## Hf3NiZn2Al3 in P-62m
r2SCAN results
states at the Fermi level: 0.31 per eV per atom

## Rh3Zn4 in R-3
r2SCAN results
states at the Fermi level: 0.37 per eV per atom

## HgCd2O3 in Imm2
r2SCAN results
states at the Fermi level: 0.015 per eV per atom

## Cu12Ga3Ge in P4/mmm
r2SCAN results
states at the Fermi level: 0.29 per eV per atom

## Y8P4Se3 in C2/m
r2SCAN results
states at the Fermi level: 0.43 per eV per atom

## VFe2Pt6 in Fmmm
r2SCAN results
states at the Fermi level: 0.57 per eV per atom

## LaYRu in I4mm
r2SCAN+rVV10 results
states at the Fermi level: 0.47 per eV per atom

## Zr6RhGa2 in P-62m
r2SCAN results
states at the Fermi level: 1.12 per eV per atom

## AgPdSnS4 in Imma
r2SCAN results
states at the Fermi level: 0.26 per eV per atom

## V4WFe5 in P4/mmm
r2SCAN results
states at the Fermi level: 0.74 per eV per atom

## Ni3Bi2S2 in C2/m
r2SCAN results
states at the Fermi level: 0.29 per eV per atom

## Ca3Pd2Ge7 in Cmmm
r2SCAN results
states at the Fermi level: 0.43 per eV per atom

## NbPd4Pt2 in P1
r2SCAN results
states at the Fermi level: 0.60 per eV per atom

## CoBe12 in I4/mmm
r2SCAN results
states at the Fermi level: 0.15 per eV per atom

## Rb2AmTa2O7 in I4/mmm
r2SCAN results
states at the Fermi level: 0.22 per eV per atom

## Na4Np3ZrS8 in R-3m
r2SCAN results
states at the Fermi level: 0.17 per eV per atom

## PdCuZn2 in Fm-3m
r2SCAN results
states at the Fermi level: 0.30 per eV per atom

## Ni12AlGe3 in P4/mmm
r2SCAN results
states at the Fermi level: 0.55 per eV per atom

## Co23B6 in Fm-3m
r2SCAN results
states at the Fermi level: 0.78 per eV per atom

## La4InSbN in Cmcm
r2SCAN+rVV10 results
states at the Fermi level: 0.68 per eV per atom

## Fe2HfIn in Pmma
r2SCAN results
states at the Fermi level: 0.53 per eV per atom

## Pt9ZnAl2 in P4/mmm
r2SCAN results
states at the Fermi level: 0.75 per eV per atom

## Ba2Ru2As2N in C2/m
r2SCAN results
states at the Fermi level: 0.46 per eV per atom

## Sr2AgAu3Sb4 in P-4m2
r2SCAN+rVV10 results
states at the Fermi level: 0.29 per eV per atom